Calculated properties

Within RPBE//r2SCAN+rVV10, the reaction HCl(g) → HCl(surface, split or whole) on hydroxylated bixbyite In₂O₃(111) slab with 3.4 OH_br per nm² plus 3.4 adsorbed HCl per nm² (surface unit cell of 1.78 nm²) (remark: not checked against measurements; a rebuilt layer, which a real surface needn't reach) is found to have a mean reaction energy (from zero up to this coverage) of -0.94 eV and a mean reaction energy (from 2.3 per nm² up to this coverage) of -0.69 eV.
The reaction O(surface) + 2 HF(g) → 2 F(surface) + H2O(g) on fluorinated wurtzite-type ZnO(0001) terminated by 5.6 bridge-bonded F per nm², following 1:2 O-to-F exchange of 3.7 O per nm² (surface unit cell of 1.08 nm²) was studied in RPBE//r2SCAN+rVV10 (remark: not checked against measurements; the polar slab has an unscreened field), where its mean reaction energy (from zero up to this coverage) equals -1.25 eV and its mean reaction energy (from 2.8 per nm² up to this coverage) equals -1.12 eV.
Within RPBE//r2SCAN+rVV10, the reaction 1/2 F2(g) → F(surface) on O-precovered Mo(110) (θ_O = 0.5 ML, 2×1, threefold hollows) after F adsorption to a coverage of 3.6 nm⁻² (surface unit cell of 1.12 nm²) (remark: r2SCAN+rVV10 missed its lab check) is found to have a mean reaction energy (from zero up to this coverage) of -3.35 eV.
Within RPBE//r2SCAN+rVV10, the reaction S(surface) + 1/2 Cl2(g) → Cl(surface) + 1/2 S2(g) on Cl-substituted monolayer MoS₂ with 8.6 S atoms per nm² replaced (surface unit cell of 1.40 nm²) (remark: not checked against measurements; a rebuilt layer, which a real surface needn't reach) is found to have a mean reaction energy (from zero up to this coverage) of 1.21 eV.
The reaction HF(g) → F(surface) + 1/2 H2(g) on initially bare NiSi(010) surface (Pnma, shortest axis b) at an adsorbed F coverage of 3.5 nm⁻² (surface unit cell of 1.13 nm²) was studied in rev-vdW-DF2//r2SCAN+rVV10 (remark: not checked against measurements; the starting surface has a lower form), where its mean reaction energy (from zero up to this coverage) equals -1.65 eV.
The reaction HF(g) → HF(surface, split or whole) on OH-terminated a-Ta₂O₅ with 3.1 HF/nm² adsorbed (rearranged structure) (surface unit cell of 1.27 nm²) was studied in r2SCAN+rVV10 (remark: not checked against measurements; one patch of a glass that a learned potential made), where its mean reaction energy (from zero up to this coverage) equals -1.45 eV and its mean reaction energy (from 1.6 per nm² up to this coverage) equals -1.45 eV.
Within HSE06//r2SCAN+rVV10, the reaction H(surface) + 1/2 Br2(g) → Br(surface) + 1/2 H2(g) on Si(110), with one H on each top Si atom, after replacing 9.6 H per nm² by Br (1.25 nm² cell) (remark: r2SCAN+rVV10 missed its lab check on metals; a rebuilt layer, which a real surface needn't reach) is found to have a mean reaction energy (from zero up to this coverage) of -0.91 eV.
Within RPBE//r2SCAN+rVV10, the reaction OH(surface) + HBr(g) → Br(surface) + H2O(g) on alpha-Al₂O₃ (0001) bearing 15.3 bridging OH per nm², with 0.7 OH per nm² replaced by Br (surface unit cell of 1.37 nm²) (remark: not checked against measurements) is found to have a mean reaction energy (from zero up to this coverage) of 0.31 eV.
Within r2SCAN+rVV10, the reaction HF(g) → HF(surface, split or whole) on rearranged form of amorphous InGaZnO4 with OH, after adsorbing 0.9 HF per nm² (1.16 nm² cell) (remark: not checked against measurements; one patch of a glass that a learned potential made) is found to have a mean reaction energy (from zero up to this coverage) of -1.60 eV.
Within rev-vdW-DF2//r2SCAN+rVV10, the reaction HF(g) → F(surface) + 1/2 H2(g) on initially unpassivated aluminum (100) surface with fluorine adsorbed to an areal density of 9.4 atoms/nm² (surface unit cell of 1.27 nm²) (remark: r2SCAN+rVV10 missed its lab check; a rebuilt layer, which a real surface needn't reach) is found to have a mean reaction energy (from zero up to this coverage) of -1.82 eV.
Within RPBE//r2SCAN+rVV10, the reaction N(surface) + 3/2 F2(g) → 3 F(surface) + 1/2 N2(g) on initially pristine (101̄0) surface of β-Si₃N₄ in which 1.5 nitrogen atoms per nm² have each been exchanged for 3 F (surface unit cell of 1.32 nm²) (remark: not checked against measurements; a rebuilt layer, which a real surface needn't reach) is found to have a mean reaction energy (from zero up to this coverage) of -14.21 eV.
The reaction Br(g) → Br(surface) on initially unpassivated copper (110) surface with bromine adsorbed to an areal density of 16.7 atoms/nm² (surface unit cell of 0.72 nm²) was studied in rev-vdW-DF2//r2SCAN+rVV10 (remark: r2SCAN+rVV10 missed its lab check; a rebuilt layer, which a real surface needn't reach), where its mean reaction energy (from zero up to this coverage) equals -2.49 eV.
Within rev-vdW-DF2//r2SCAN+rVV10, the reaction HF(g) → HF(surface, split or whole) on AlN(10-10), with one OH on each top Al and one H on each top N, after adsorbing 8.6 HF per nm² (surface unit cell of 0.93 nm²) (remark: not checked against measurements; a rebuilt layer, which a real surface needn't reach; the starting surface has a lower form) is found to have a mean reaction energy (from zero up to this coverage) of -1.90 eV and a mean reaction energy (from 6.5 per nm² up to this coverage) of -1.54 eV.
The reaction HCl(g) → HCl(surface, split or whole) on (111)-oriented bixbyite-phase Y₂O₃ with HCl adsorbed on its previously bare surface at an areal density of 9.3 nm⁻² (surface unit cell of 1.94 nm²) was studied in (RPA+rSE)@PBEsol//r2SCAN+rVV10 (remark: not checked against measurements; a rebuilt layer, which a real surface needn't reach; rSE may overbind here), where its mean reaction energy (from zero up to this coverage) equals -1.60 eV.
Within RPBE//r2SCAN+rVV10, the reaction H(g) → H(surface) on rearranged form of bare C54-TiSi2(001), after adsorbing 11.5 H per nm² (surface unit cell of 1.57 nm²) (remark: not checked against measurements; a rebuilt layer, which a real surface needn't reach) is found to have a mean reaction energy (from zero up to this coverage) of -2.29 eV.
Within r2SCAN+rVV10, the reaction H2O(g) → O(surface) + H2(g) on initially unpassivated ruthenium (0001) surface with oxygen adsorbed to an areal density of 1.3 atoms/nm² (surface unit cell of 0.76 nm²) (remark: this method missed its lab check) is found to have a mean reaction energy (from zero up to this coverage) of -0.79 eV.
Within rev-vdW-DF2//r2SCAN+rVV10, the reaction F(g) → F(surface) on F-covered TiN(100) at a coverage of 16.8 F atoms/nm², starting from the clean surface (surface unit cell of 0.71 nm²) (remark: not checked against measurements; a rebuilt layer, which a real surface needn't reach; the slab may be too thin) is found to have a mean reaction energy (from zero up to this coverage) of -4.86 eV.
The reaction HF(g) → HF(surface, split or whole) on HF-adsorbed fluorinated rutile TiO₂(110) (rearranged, terminal + bridging F, 5.2 HF/nm²) (surface unit cell of 1.15 nm²) was studied in RPBE//r2SCAN+rVV10 (remark: not checked against measurements; a rebuilt layer, which a real surface needn't reach; sensitive to the slab's thickness), where its mean reaction energy (from zero up to this coverage) equals -0.62 eV and its mean reaction energy (from 3.5 per nm² up to this coverage) equals -0.83 eV.
Within HSE06//r2SCAN+rVV10, the reaction OH(surface) + 1/2 Br2(g) → Br(surface) + 1/2 O2(g) + 1/2 H2(g) on hydroxylated m-HfO₂ (001) surface, bridging OH density 7.6 nm⁻², following replacement of 0.9 OH nm⁻² by Br (surface unit cell of 1.05 nm²) (remark: not checked against measurements) is found to have a mean reaction energy (from zero up to this coverage) of 2.01 eV.
Within rev-vdW-DF2//r2SCAN+rVV10, the reaction OH(surface) + 1/2 Cl2(g) → Cl(surface) + 1/2 O2(g) + 1/2 H2(g) on 4H-SiC(0001) surface with one OH on every topmost Si atom, after substitution of Cl for 3.1 OH per nm² (surface unit cell of 0.98 nm²) (remark: r2SCAN+rVV10 missed its lab check on metals; on the hexagonally stacked one of this polytype's two terraces; the starting surface has a lower form) is found to have a mean reaction energy (from zero up to this coverage) of 1.96 eV.
The reaction HF(g) → F(surface) + 1/2 H2(g) on F-covered NiAl(110) at a coverage of 4.3 F atoms/nm², starting from the clean surface (surface unit cell of 0.92 nm²) was studied in r2SCAN+rVV10 (remark: this method missed its lab check; a rebuilt layer, which a real surface needn't reach), where its mean reaction energy (from zero up to this coverage) equals -1.32 eV.
The reaction HBr(g) → HBr(surface, split or whole) on reconstruction of the clean β-phase Ga₂O₃ (010) face, after HBr adsorption (0.7 molecules nm⁻²) (surface unit cell of 1.37 nm²) was studied in HSE06//r2SCAN+rVV10 (remark: not checked against measurements), where its mean reaction energy (from zero up to this coverage) equals -2.35 eV.
Within HSE06//r2SCAN+rVV10, the reaction H(surface) + HF(g) → F(surface) + H2(g) on Si₀.₅Ge₀.₅(100)-(2×1), one H per dimer atom, with 3.3 H per nm² then replaced by F (surface unit cell of 1.23 nm²) (remark: r2SCAN+rVV10 missed its lab check on metals; one random arrangement of the alloy) is found to have a mean reaction energy (from zero up to this coverage) of -0.84 eV and a mean reaction energy (from 1.6 per nm² up to this coverage) of -0.83 eV.
The reaction HCl(g) → HCl(surface, split or whole) on OH-terminated a-SiO₂ with 0.7 HCl/nm² adsorbed (rearranged structure) (surface unit cell of 1.45 nm²) was studied in RPBE//r2SCAN+rVV10 (remark: not checked against measurements; one patch of a glass that a learned potential made), where its mean reaction energy (from zero up to this coverage) equals -0.20 eV.